First-principles data

[DFT-LDA] Ba4 Br4 I1 P1 (#8) (remark: doubtful: it includes the strain energy of another functional's geometry): E_f = -2.2 eV atom⁻¹